Relaxed structures from a DFT study of an As vacancy near the interface of HfO2 on In-terminated InAs(001)

They can include metastable forms and reference structures, such as a clean host or a free molecule. Learned potentials proposed many of the starting structures, and made any amorphous part.

A periodic cell (As39H2Hf42In48O95, charge -2, net moment 1 μB), relaxed in HSE06:
226
Lattice="12.2171 0 0 0 12.2171 0 -0.5656 0.4822 28.2393" pbc="T T T"
In 0.178 9.559 0.008
In 5.755 9.667 0.009
O 1.027 0.697 0.065
In 5.893 3.257 0.27
In 0.105 2.649 0.436
In 8.607 6.91 0.423
In 9.314 11.901 0.473
In 2.772 6.58 0.793
In 2.874 12.219 0.923
As 7.366 4.923 1.723
As 10.652 7.989 1.655
As 1.287 4.658 1.802
As 7.375 10.812 1.827
As 10.425 1.61 1.858
As 4.53 8.086 1.904
As 4.574 1.647 1.995
As 1.252 10.649 2.205
In 2.933 3.222 3.345
In 8.886 3.312 3.251
In 11.917 6.259 3.252
In 9.029 9.304 3.345
In 5.912 6.381 3.403
In 5.984 0.101 3.543
In 11.882 0.1 3.551
In 2.983 9.308 3.671
As 1.374 1.665 4.848
As 10.488 4.702 4.818
As 7.485 1.779 4.878
As 4.343 4.838 4.865
As 1.266 7.71 4.887
As 7.499 7.829 4.909
As 10.241 10.903 5.104
As 4.615 10.763 5.176
In 5.886 3.282 6.338
In 2.909 0.142 6.398
In 12.045 3.179 6.362
In 8.996 6.238 6.362
In 11.955 9.305 6.386
In 2.793 6.257 6.468
In 8.56 0.207 6.773
In 6.367 9.366 6.865
As 4.413 1.715 7.888
As 10.517 1.663 7.881
As 7.426 4.764 7.907
As 4.426 7.765 7.875
As 10.447 7.782 7.927
As 1.37 10.789 7.876
As 1.275 4.721 7.968
In 6.36 0.162 8.917
In 8.567 9.301 9.163
In 9.056 3.273 9.36
In 2.978 9.315 9.42
In 11.972 12.249 9.372
In 2.843 3.18 9.453
In 5.846 6.239 9.466
In 12.019 6.349 9.495
As 4.666 10.9 10.718
As 7.498 1.708 10.764
As 10.478 10.566 10.775
As 1.282 1.59 10.875
As 4.287 4.772 11.01
As 10.469 4.809 10.982
As 7.411 7.701 11.021
As 1.386 7.866 11.008
In 9.002 12.239 12.088
In 2.957 12.29 12.232
In 6 3.258 12.281
In -0.248 3.157 12.357
In 5.949 9.331 12.476
In 2.8 6.34 12.615
In 8.938 6.264 12.604
In -0.071 9.389 12.631
As 4.497 1.648 13.647
As 10.258 1.641 13.698
As 7.702 10.826 13.842
As 1.243 4.6 13.995
As 7.344 4.65 14.109
As 10.593 7.678 14.141
As 4.321 7.957 14.145
As 1.571 11.031 14.128
In 6.006 12.347 15.099
In 11.902 0.409 15.245
In 3.079 3.156 15.19
In 8.56 2.708 15.453
In 11.519 5.558 15.489
In 5.595 6.072 15.454
In 9.379 9.541 15.551
In 3.24 9.724 15.909
O 3.923 4.885 16.046
O 11.098 10.811 16.009
O 10.105 4.125 16.096
O 5.171 10.816 16.222
O 6.672 1.664 16.442
O 2.702 1.736 16.592
O -0.156 1.965 16.784
H 8.319 9.345 16.898
O 9.399 1.727 17.183
O 1.572 9.288 17.3
O 5.62 6.331 17.622
O 8.44 6.542 17.649
O 10.942 8.348 17.616
O 11.783 5.375 17.682
Hf -0.284 10.112 17.714
Hf 10.711 3.226 17.803
O 4.117 9.072 17.8
Hf 1.448 1.699 18.019
Hf 3.866 5.293 18.047
Hf 5.67 10.372 18.171
Hf 5.838 1.814 18.261
O 4.7 3.368 18.31
O 0.792 11.954 18.315
O 2.277 3.93 18.541
Hf 10.243 6.727 18.495
O 7.526 11.406 18.524
O 4.899 12.293 18.497
O 10.114 10.911 18.596
O 2.293 6.55 18.681
Hf 9.071 0.508 18.787
Hf 7.079 6.818 18.97
O 6.915 8.894 18.959
O 9.74 4.584 19.13
Hf 2.566 8.696 19.065
O 0.103 3.098 19.197
O 7.548 2.034 19.261
Hf 0.767 5.167 19.426
O 10.025 2.122 19.638
O 2.606 1.324 19.671
O 0.458 9.623 19.668
Hf 8.635 9.972 19.707
O 2.893 10.6 19.766
O 9.012 7.79 19.856
O 4.344 5.14 20.026
O 11.747 6.852 19.979
O 7.235 5.091 20.065
Hf 3.48 3.234 20.217
O 4.318 7.94 20.19
O 5.332 10.465 20.241
Hf 8.461 3.513 20.306
O 5.047 1.899 20.425
Hf 1.204 11.499 20.397
Hf 4.225 12.138 20.459
O 11.728 12.535 20.605
O 9.004 11.853 20.724
O 2.128 4.904 20.977
Hf 11.517 2.393 21.106
O 1.817 7.866 21.098
O 10.204 9.545 21.232
Hf -0.078 8.427 21.256
O -0.306 4.546 21.404
Hf 3.438 6.522 21.396
O 6.86 7.323 21.462
Hf 5.595 8.919 21.505
O 7.653 9.779 21.688
O 2.623 12.192 21.817
O 1.192 2.527 21.854
O 5.785 12.352 21.911
O 6.949 3.304 22.017
O 9.704 3.264 21.975
O 8.857 5.874 22.047
Hf 8.856 7.972 22.008
Hf 10.552 11.524 22.087
O 0.373 10.444 22.172
O 3.71 2.91 22.264
Hf 6.878 5.321 22.312
O 4.969 5.618 22.482
Hf 5.492 1.968 22.594
O 11.121 1.193 22.704
O 10.841 7.466 22.651
Hf 10.534 5.105 22.823
O 4.215 8.059 22.788
Hf 1.39 4.483 22.877
Hf 2.304 1.466 23.234
O 5.563 10.108 23.245
Hf 7.125 11.417 23.181
O 2.705 5.903 23.288
O 9.007 12.253 23.411
O 0.054 5.623 23.852
Hf 9.804 1.946 24.01
O 8.58 8.096 23.966
O 4.077 1.063 24.081
O 6.683 1.069 24.089
O 10.823 10.636 24.063
O 11.029 3.527 24.158
O 0.97 0.425 24.332
O 1.846 3.183 24.314
O 6.794 5.387 24.317
Hf 4.518 6.172 24.398
Hf 0.697 10.595 24.39
Hf 4.236 9.266 24.576
O 9.793 5.778 24.663
O 0.358 8.592 24.721
O 2.722 10.602 24.709
Hf 10.564 7.837 24.804
O 8.332 3.037 24.874
O 7.728 10.558 24.985
O 5.728 7.84 25.078
O 3.154 7.662 25.26
O 4.091 4.58 25.395
O 10.631 0.944 25.53
Hf 7.456 8.595 25.733
Hf 9.594 11.209 25.679
Hf 11.508 4.81 25.761
Hf 8.214 4.889 25.892
Hf 6.987 1.827 25.962
O 9.667 9.14 26.043
Hf 3.875 12.267 26.014
Hf 1.319 7.364 26.123
O 4.995 10.436 26.085
O 1.323 5.335 26.227
Hf 0.359 1.005 26.294
Hf 2.528 3.693 26.276
O 11.498 6.83 26.254
O 0.237 11.123 26.345
O 2.41 1.483 26.374
O 0.198 3.116 26.632
O 8.051 6.779 26.621
O 8.222 0.509 26.666
O 5.272 1.234 26.686
O 9.914 4.408 26.912
O 6.86 3.638 26.965
H 2.88 6.715 27.435
O 6.918 8.932 27.668
O 10.103 11.188 27.684
O 0.992 8.454 27.765
O 3.467 11.527 27.88
O 3.396 4.008 27.968

A periodic cell (As39H2Hf42In48O95, charge -3), relaxed in HSE06:
226
Lattice="12.2171 0 0 0 12.2171 0 -0.5656 0.4822 28.2393" pbc="T T T"
In 5.737 9.674 0.016
O 1.019 0.728 0.055
In 5.884 3.317 0.286
In 0.09 2.673 0.432
In 8.585 6.928 0.43
In 9.304 11.936 0.475
In 2.756 6.578 0.789
In 2.879 0.031 0.911
As 10.623 8 1.662
As 1.261 4.679 1.811
As 7.339 4.982 1.754
As 7.366 10.832 1.816
As 10.402 1.659 1.858
As 4.51 8.084 1.903
As 4.567 1.695 1.974
As 1.216 10.684 2.127
In 8.851 3.355 3.283
In 11.879 6.272 3.273
In 2.926 3.256 3.359
In 9.003 9.322 3.359
In 11.91 0.148 3.51
In 5.991 0.151 3.511
In 5.902 6.435 3.472
In 2.863 9.295 3.584
As 1.339 1.734 4.851
As 7.473 1.804 4.892
As 4.354 4.834 4.896
As 10.415 4.784 4.867
As 1.233 7.707 4.906
As 7.422 7.959 4.999
As 4.381 10.89 4.976
As 10.328 10.908 5.028
In 5.813 3.209 6.429
In 12.025 3.257 6.375
In 8.918 6.333 6.448
In 11.966 9.334 6.426
In 2.904 0.289 6.461
In 2.78 6.25 6.477
In 8.744 0.222 6.644
In 5.925 9.552 6.685
As 10.586 1.683 7.893
As 7.429 4.726 7.916
As 4.383 7.745 7.908
As 1.419 10.795 7.881
As 4.561 1.556 8.042
As 1.268 4.748 7.995
As 10.41 7.87 8.008
In 7.035 11.312 8.657
In 2.919 3.147 9.353
In 8.99 3.152 9.392
In -0.147 12.279 9.384
In 5.901 6.244 9.456
In 11.977 6.339 9.517
In 2.98 9.311 9.494
In 8.884 9.386 9.66
As 7.369 1.424 10.518
As 4.705 10.875 10.726
As 1.364 1.617 10.885
As 4.34 4.737 10.976
As 10.437 4.743 10.97
As 1.391 7.811 11.045
As 10.755 10.669 11.046
As 7.441 7.653 11.101
In 6.056 3.101 12.125
In 8.988 12.29 12.066
In 3 12.244 12.221
In -0.22 3.143 12.334
In 5.916 9.304 12.486
In 8.952 6.177 12.642
In 2.852 6.275 12.595
In 0.072 9.322 12.777
As 4.522 1.63 13.633
As 10.275 1.652 13.698
As 7.717 10.812 13.814
As 1.257 4.578 13.993
As 7.307 4.559 14.05
As 10.592 7.655 14.169
As 4.328 7.91 14.165
As 1.63 11.047 14.185
In 6.028 12.327 15.085
In 11.901 0.396 15.24
In 3.097 3.13 15.167
In 8.579 2.714 15.437
In 5.608 6.016 15.435
In 11.543 5.551 15.488
In 9.357 9.552 15.529
In 3.259 9.7 15.909
O 11.095 10.798 16.005
O 10.112 4.135 16.103
O 3.926 4.854 16.051
O 5.193 10.799 16.222
O 6.668 1.639 16.451
O 2.707 1.731 16.593
O -0.16 1.963 16.79
H 8.345 9.341 16.917
O 9.394 1.735 17.183
O 1.568 9.275 17.307
O 5.624 6.311 17.619
O 8.44 6.542 17.649
O 10.947 8.347 17.637
O 11.787 5.377 17.688
Hf -0.285 10.109 17.708
Hf 10.71 3.226 17.801
O 4.116 9.071 17.807
Hf 1.449 1.701 18.012
Hf 3.868 5.284 18.04
Hf 5.672 10.371 18.168
Hf 5.834 1.803 18.253
O 4.698 3.36 18.316
O 0.792 11.953 18.314
O 2.274 3.924 18.541
Hf 10.243 6.726 18.496
O 7.523 11.405 18.526
O 4.89 12.285 18.499
O 10.113 10.919 18.593
O 2.296 6.545 18.683
Hf 9.065 0.511 18.781
Hf 7.075 6.816 18.963
O 6.914 8.891 18.958
O 9.737 4.582 19.132
Hf 2.56 8.695 19.065
O 0.099 3.1 19.2
O 7.54 2.031 19.262
Hf 0.765 5.167 19.423
O 10.019 2.121 19.639
O 2.597 1.317 19.671
O 0.453 9.629 19.671
Hf 8.638 9.972 19.699
O 2.89 10.594 19.774
O 9.011 7.79 19.857
O 4.341 5.135 20.025
O 11.745 6.851 19.985
O 7.232 5.094 20.065
Hf 3.476 3.232 20.215
O 4.319 7.937 20.189
O 5.331 10.464 20.244
Hf 8.454 3.512 20.302
O 5.038 1.893 20.43
Hf 1.201 11.507 20.389
Hf 4.222 12.133 20.46
O 11.724 12.541 20.605
O 9.001 11.855 20.719
O 2.125 4.904 20.975
Hf 11.511 2.399 21.103
O 1.814 7.869 21.094
O 10.201 9.55 21.227
Hf -0.081 8.432 21.253
O -0.311 4.548 21.405
Hf 3.435 6.522 21.389
O 6.857 7.326 21.463
Hf 5.592 8.92 21.504
O 7.65 9.783 21.686
O 1.188 2.53 21.849
O 2.619 12.195 21.818
O 5.781 12.352 21.913
O 6.942 3.307 22.015
O 9.695 3.271 21.972
O 8.851 5.882 22.048
Hf 8.85 7.979 22.005
Hf 10.546 11.53 22.082
O 0.367 10.451 22.171
O 3.704 2.918 22.263
Hf 6.874 5.325 22.309
O 4.965 5.623 22.477
Hf 5.484 1.971 22.591
O 10.835 7.475 22.649
O 11.112 1.202 22.702
Hf 10.528 5.113 22.819
O 4.21 8.061 22.786
Hf 1.385 4.489 22.872
Hf 2.298 1.472 23.229
O 5.56 10.11 23.245
Hf 7.119 11.423 23.181
O 2.699 5.91 23.281
O 8.999 12.263 23.403
O 0.048 5.63 23.845
Hf 9.788 1.958 24.001
O 8.574 8.11 23.965
O 4.072 1.066 24.073
O 6.68 1.081 24.087
O 10.81 10.644 24.056
O 11.017 3.537 24.154
O 0.965 0.436 24.329
O 1.838 3.189 24.309
O 6.787 5.399 24.313
Hf 4.512 6.181 24.391
Hf 0.685 10.607 24.384
Hf 4.228 9.273 24.573
O 9.786 5.792 24.658
O 0.35 8.603 24.714
O 2.71 10.606 24.706
Hf 10.555 7.852 24.801
O 8.321 3.056 24.87
O 7.721 10.572 24.987
O 5.722 7.848 25.078
O 3.147 7.668 25.255
O 4.084 4.582 25.376
O 10.621 0.96 25.521
Hf 7.447 8.608 25.735
Hf 9.585 11.228 25.678
Hf 11.501 4.822 25.754
Hf 8.207 4.906 25.893
Hf 6.974 1.85 25.961
O 9.664 9.155 26.042
Hf 3.868 12.272 26.009
Hf 1.311 7.376 26.12
O 4.985 10.442 26.08
O 1.315 5.347 26.214
O 11.491 6.841 26.248
Hf 0.349 1.022 26.291
Hf 2.521 3.705 26.27
O 0.209 11.138 26.332
O 2.403 1.495 26.372
O 0.189 3.132 26.621
O 8.044 6.795 26.621
O 8.213 0.536 26.659
O 5.263 1.241 26.672
O 9.906 4.423 26.906
O 6.85 3.663 26.969
H 2.859 6.731 27.425
O 6.903 8.947 27.663
O 10.076 11.208 27.677
O 0.974 8.465 27.755
O 3.463 11.539 27.872
O 3.391 4.06 27.95
In -0.424 10.042 28.23

A periodic cell (As39H2Hf42In48O95, charge -4, net moment 1 μB), relaxed in HSE06:
226
Lattice="12.2171 0 0 0 12.2171 0 -0.5656 0.4822 28.2393" pbc="T T T"
In 0.169 9.529 0.015
In 5.778 9.669 0.028
O 1.079 0.692 0.063
In 5.899 3.261 0.291
In 8.608 6.89 0.42
In 0.176 2.63 0.479
In 9.333 11.918 0.482
In 2.799 6.574 0.785
In 2.915 12.197 0.952
As 10.687 7.935 1.607
As 7.384 4.911 1.718
As 1.332 4.653 1.818
As 7.401 10.818 1.827
As 10.457 1.619 1.861
As 4.561 8.065 1.899
As 4.593 1.655 2
As 1.281 10.619 2.164
In 8.876 3.288 3.293
In 11.938 6.235 3.273
In 9.092 9.269 3.309
In 2.964 3.223 3.395
In 5.952 6.364 3.421
In 11.951 0.089 3.518
In 6.015 0.129 3.556
In 2.984 9.287 3.653
As 10.488 4.701 4.837
As 1.377 1.679 4.864
As 7.558 1.715 4.94
As 4.397 4.819 4.903
As 1.316 7.665 4.89
As 7.523 7.851 4.876
As 10.354 10.859 5.006
As 4.567 10.793 5.11
In 2.927 0.169 6.419
In 5.926 3.218 6.375
In 12.011 3.151 6.412
In 9.01 6.286 6.376
In 11.991 9.271 6.366
In 2.862 6.269 6.521
In 6.467 9.595 6.779
In 8.5 12.063 6.763
As 10.43 1.556 7.811
As 4.517 7.869 7.823
As 7.441 4.777 7.902
As 1.374 10.792 7.874
As 4.456 1.673 7.956
As 1.276 4.733 7.966
As 10.424 7.855 7.957
In 6.301 12.123 9.085
In 8.537 9.556 9.181
In 9.041 3.211 9.317
In 2.86 3.192 9.433
In 5.877 6.305 9.439
In 2.968 9.289 9.406
In 11.965 12.272 9.355
In 11.987 6.359 9.469
As 7.453 1.703 10.757
As 10.544 10.595 10.845
As 1.278 1.617 10.87
As 10.437 4.793 10.946
As 4.535 10.852 10.857
As 4.314 4.806 10.983
As 7.444 7.762 11.003
As 1.367 7.854 11.008
In 9.002 12.274 12.069
In 11.953 3.177 12.332
In 6.024 3.296 12.266
In 2.883 12.306 12.287
In 5.927 9.295 12.498
In 2.801 6.333 12.587
In 8.929 6.277 12.569
In -0.037 9.41 12.653
As 4.496 1.675 13.626
As 10.253 1.659 13.705
As 7.688 10.844 13.82
As 1.233 4.605 13.991
As 7.344 4.675 14.125
As 10.588 7.685 14.135
As 4.297 7.943 14.167
As 1.558 11.048 14.201
In 5.994 12.36 15.079
In 11.877 0.412 15.25
In 3.073 3.157 15.173
In 8.553 2.722 15.441
In 11.506 5.569 15.475
In 5.585 6.074 15.458
In 9.341 9.56 15.507
In 3.239 9.73 15.906
O 11.059 10.816 16.024
O 10.098 4.136 16.109
O 3.914 4.878 16.062
O 5.186 10.822 16.226
O 6.653 1.658 16.454
O 2.696 1.75 16.599
O -0.171 1.973 16.801
H 8.336 9.336 16.901
O 9.384 1.734 17.191
O 1.556 9.276 17.312
O 5.606 6.332 17.644
O 10.94 8.347 17.637
O 11.776 5.378 17.693
O 8.431 6.539 17.658
Hf -0.298 10.111 17.706
Hf 10.699 3.23 17.803
O 4.107 9.084 17.806
Hf 1.44 1.705 18.017
Hf 3.86 5.287 18.05
Hf 5.668 10.376 18.163
Hf 5.827 1.81 18.261
O 4.69 3.363 18.323
O 0.786 11.955 18.314
Hf 10.238 6.726 18.496
O 7.52 11.408 18.532
O 4.886 12.289 18.503
O 2.265 3.926 18.551
O 10.109 10.918 18.608
O 2.288 6.548 18.69
Hf 9.063 0.511 18.787
Hf 7.07 6.819 18.976
O 6.909 8.895 18.962
O 9.731 4.583 19.142
Hf 2.553 8.698 19.061
O 0.091 3.103 19.206
O 7.534 2.03 19.27
Hf 0.754 5.168 19.427
O 10.014 2.121 19.647
O 2.59 1.314 19.673
O 0.445 9.632 19.671
Hf 8.631 9.973 19.707
O 2.885 10.595 19.776
O 9.009 7.793 19.859
O 4.333 5.131 20.036
O 11.741 6.854 19.986
O 7.225 5.086 20.066
Hf 3.464 3.232 20.225
O 4.316 7.935 20.187
O 5.325 10.464 20.242
Hf 8.452 3.509 20.31
O 5.028 1.893 20.435
Hf 1.197 11.508 20.388
Hf 4.218 12.132 20.463
O 11.719 12.539 20.605
O 8.995 11.853 20.73
O 2.116 4.909 20.98
Hf 11.511 2.398 21.106
O 1.811 7.874 21.097
O 10.198 9.548 21.236
Hf -0.083 8.435 21.255
O -0.312 4.546 21.408
Hf 3.429 6.524 21.391
O 6.856 7.321 21.454
Hf 5.591 8.919 21.5
O 7.649 9.776 21.686
O 1.192 2.529 21.847
O 2.617 12.195 21.819
O 5.786 12.349 21.906
O 6.939 3.303 22.016
O 9.698 3.267 21.977
O 8.849 5.874 22.044
Hf 8.852 7.972 22.006
Hf 10.55 11.527 22.087
O 0.368 10.448 22.169
O 3.704 2.922 22.27
Hf 6.869 5.32 22.304
O 4.962 5.626 22.474
Hf 5.481 1.964 22.594
O 10.836 7.466 22.647
O 11.122 1.198 22.704
Hf 10.527 5.107 22.824
O 4.21 8.063 22.781
Hf 1.383 4.488 22.877
Hf 2.297 1.468 23.238
O 5.563 10.109 23.24
Hf 7.127 11.419 23.179
O 2.698 5.909 23.284
O 9.006 12.261 23.406
O 0.048 5.627 23.852
Hf 9.809 1.944 24.018
O 8.578 8.097 23.96
O 4.079 1.061 24.063
O 6.68 1.066 24.083
O 10.821 10.644 24.058
O 11.031 3.528 24.155
O 0.964 0.423 24.326
O 1.835 3.184 24.308
O 6.778 5.387 24.306
Hf 4.516 6.173 24.392
Hf 0.693 10.594 24.392
Hf 4.239 9.266 24.574
O 9.788 5.781 24.653
O 0.354 8.588 24.712
O 2.723 10.602 24.706
Hf 10.561 7.831 24.803
O 8.327 3.038 24.854
O 7.732 10.562 24.978
O 5.728 7.838 25.07
O 3.154 7.662 25.25
O 4.082 4.576 25.374
O 10.64 0.944 25.532
Hf 7.454 8.599 25.734
Hf 9.598 11.213 25.688
Hf 11.499 4.802 25.766
Hf 8.201 4.888 25.887
Hf 6.99 1.827 25.956
O 9.667 9.139 26.035
Hf 3.882 12.254 26.012
Hf 1.321 7.353 26.116
O 5.006 10.428 26.075
O 1.316 5.324 26.223
Hf 0.37 0.999 26.304
O 2.416 1.48 26.34
Hf 2.527 3.687 26.271
O 11.496 6.825 26.251
O 0.234 11.117 26.335
O 0.192 3.108 26.635
O 8.046 6.779 26.599
O 8.232 0.515 26.655
O 5.276 1.227 26.667
O 6.857 3.637 26.947
O 9.894 4.414 26.892
H 2.88 6.699 27.415
O 1.011 8.443 27.744
O 6.931 8.93 27.66
O 10.106 11.191 27.676
O 3.407 4.007 27.948
O 3.488 11.527 27.867

A periodic cell (As39H2Hf42In48O95, charge +2, net moment 1 μB), relaxed in HSE06:
226
Lattice="12.2171 0 0 0 12.2171 0 -0.5656 0.4822 28.2393" pbc="T T T"
O 0.848 0.755 0.04
In 12.015 2.775 0.219
In 5.898 3.281 0.18
In 8.625 6.905 0.394
In 9.32 11.908 0.433
In 2.879 0.175 0.652
In 2.734 6.547 0.775
As 10.66 7.978 1.628
As 1.199 4.636 1.722
As 7.37 4.918 1.689
As 7.364 10.793 1.752
As 10.376 1.624 1.855
As 4.566 1.705 1.922
As 4.523 8.043 1.876
As 1.345 10.746 1.999
In 2.887 3.249 3.241
In 8.866 3.337 3.218
In 11.9 6.234 3.201
In 8.993 9.305 3.204
In 12.026 0.15 3.334
In 5.877 6.32 3.335
In 5.985 0.105 3.37
In 2.882 9.3 3.485
As 1.354 1.717 4.815
As 7.406 1.775 4.836
As 10.445 4.731 4.822
As 4.335 4.787 4.846
As 1.269 7.698 4.828
As 7.522 7.792 4.838
As 10.464 10.805 4.847
As 4.429 10.903 4.97
In 9.266 0.495 6.098
In 5.7 9.029 6.201
In 12.055 3.25 6.331
In 2.797 0.187 6.402
In 5.875 3.288 6.379
In 2.771 6.23 6.399
In 8.974 6.243 6.397
In 12.02 9.268 6.361
As 10.568 1.723 7.948
As 4.313 1.758 7.889
As 7.385 4.793 7.912
As 10.462 7.8 7.907
As 1.327 10.804 7.878
As 1.246 4.777 7.971
As 4.327 7.729 7.968
In 8.968 3.288 9.353
In 12.019 12.273 9.43
In 2.786 3.268 9.484
In 5.881 6.263 9.519
In 11.964 6.34 9.529
In 2.822 9.309 9.456
In 8.948 9.262 9.505
In 5.616 0.391 9.666
As 7.494 1.712 10.839
As 1.262 1.658 10.913
As 4.287 4.812 11.026
As 10.4 4.793 10.982
As 10.619 10.678 10.983
As 4.396 10.754 10.998
As 1.32 7.833 11.061
As 7.392 7.771 11.06
In 8.93 12.205 12.237
In 11.914 3.181 12.404
In 5.979 3.308 12.355
In 2.797 12.351 12.411
In 8.91 6.266 12.635
In 2.78 6.332 12.667
In 5.981 9.337 12.669
In -0.025 9.345 12.798
As 4.494 1.655 13.674
As 10.207 1.673 13.73
As 1.243 4.577 14.012
As 7.737 10.764 13.996
As 7.341 4.682 14.148
As 10.583 7.632 14.174
As 4.283 7.948 14.184
As 1.494 11.05 14.256
In 6.007 12.342 15.129
In 3.096 3.165 15.239
In 11.792 0.424 15.326
In 8.53 2.711 15.513
In 11.534 5.521 15.519
In 5.588 6.09 15.496
In 9.502 9.325 15.853
In 3.238 9.721 15.966
O 11.094 10.78 16.045
O 10.091 4.12 16.112
O 3.916 4.906 16.055
O 5.133 10.818 16.224
O 6.687 1.694 16.428
O 2.709 1.72 16.597
O -0.149 1.971 16.791
H 8.138 9.327 16.894
O 9.424 1.703 17.188
O 1.58 9.267 17.314
O 10.873 8.367 17.55
O 5.63 6.33 17.633
O 11.79 5.375 17.68
O 8.444 6.552 17.65
Hf 10.714 3.223 17.828
O 4.137 9.054 17.814
Hf -0.238 10.139 17.757
Hf 1.459 1.696 18.029
Hf 3.873 5.298 18.071
Hf 5.686 10.367 18.183
Hf 5.849 1.824 18.273
O 4.702 3.368 18.302
O 0.794 11.942 18.3
Hf 10.242 6.714 18.505
O 7.54 11.396 18.525
O 4.923 12.294 18.492
O 2.287 3.926 18.55
O 10.119 10.892 18.606
O 2.3 6.543 18.691
Hf 9.083 0.496 18.803
Hf 7.088 6.813 18.991
O 6.915 8.887 18.999
O 9.752 4.596 19.137
Hf 2.59 8.68 19.094
O 0.116 3.092 19.195
O 7.565 2.037 19.257
Hf 0.781 5.166 19.438
O 10.036 2.128 19.64
O 2.611 1.307 19.676
O 0.472 9.614 19.681
Hf 8.64 9.966 19.73
O 2.902 10.601 19.757
O 9.026 7.781 19.862
O 4.363 5.131 20.043
O 11.76 6.867 19.965
O 7.248 5.086 20.079
Hf 3.489 3.229 20.222
O 4.333 7.924 20.191
O 5.341 10.464 20.238
Hf 8.472 3.508 20.317
O 5.064 1.902 20.414
Hf 1.226 11.497 20.421
Hf 4.242 12.137 20.453
O 11.739 12.526 20.584
O 9.009 11.85 20.736
O 2.147 4.905 20.987
Hf 11.54 2.378 21.105
O 1.837 7.855 21.106
O 10.223 9.535 21.24
Hf -0.059 8.415 21.27
O -0.287 4.541 21.39
Hf 3.464 6.514 21.419
O 6.88 7.312 21.471
Hf 5.616 8.912 21.497
O 7.673 9.77 21.697
O 1.218 2.526 21.846
O 2.649 12.177 21.824
O 5.798 12.356 21.906
O 9.727 3.243 21.983
O 6.977 3.298 22.019
O 8.882 5.862 22.049
Hf 8.876 7.959 22.012
Hf 10.57 11.513 22.086
O 0.399 10.451 22.173
O 3.732 2.903 22.265
Hf 6.904 5.316 22.323
O 5 5.616 22.52
Hf 5.517 1.973 22.589
O 11.171 1.17 22.706
O 10.859 7.452 22.654
Hf 10.565 5.1 22.807
O 4.227 8.062 22.779
Hf 1.42 4.465 22.879
Hf 2.329 1.461 23.218
O 5.584 10.109 23.228
Hf 7.145 11.414 23.159
O 2.731 5.885 23.31
O 9.03 12.251 23.417
O 0.087 5.631 23.828
Hf 9.828 1.953 23.973
O 8.607 8.068 23.975
O 4.085 1.065 24.106
O 6.703 1.075 24.081
O 11.084 3.52 24.13
O 10.845 10.629 24.053
O 1.898 3.166 24.326
O 6.877 5.352 24.342
O 1.03 0.437 24.364
Hf 4.518 6.159 24.428
Hf 0.725 10.605 24.377
Hf 4.26 9.26 24.548
O 9.836 5.747 24.684
O 0.382 8.603 24.71
O 2.744 10.588 24.713
Hf 10.591 7.841 24.803
O 8.387 3.029 24.901
O 7.748 10.541 24.963
O 5.755 7.827 25.062
O 3.188 7.66 25.267
O 4.138 4.563 25.439
O 10.628 0.953 25.521
Hf 9.602 11.207 25.647
Hf 11.591 4.825 25.708
Hf 7.478 8.586 25.71
Hf 7.002 1.827 25.947
Hf 8.256 4.884 25.868
O 9.694 9.141 26.041
O 5.038 10.444 26.05
Hf 3.914 12.255 25.988
Hf 1.346 7.39 26.108
O 1.379 5.361 26.185
O 11.535 6.832 26.244
Hf 0.327 1.02 26.285
Hf 2.538 3.69 26.289
O 0.233 11.128 26.329
O 2.425 1.438 26.545
O 0.279 3.143 26.57
O 8.096 6.764 26.621
O 8.219 0.497 26.655
O 5.282 1.261 26.688
O 6.906 3.646 26.97
O 10.049 4.344 26.974
H 2.894 6.73 27.437
O 6.917 8.908 27.661
O 10.09 11.176 27.673
O 0.995 8.46 27.765
O 3.522 11.494 27.865
O 3.376 4.056 27.999
In -0.385 10.05 28.164
In 5.171 10.105 28.189
